Y2CuAgSn (Pm) by HISS (remark: doubtful: the cell and its end members may not have kept one structure) → energy of mixing from Y2Cu2Sn and Y2Ag2Sn in the Cmmm structure 8.918 meV/atom